Calculated properties

We ran rev-vdW-DF2 on Rh(hfac) adsorbed on Rh(211) (hfac: hexafluoroacetylacetonate) (remark: this method missed its lab check) and found that its formation energy (reference states: Rh(s), H₂O(g), CH₄(g), HF(g), H₂(g)) is 8.38 eV.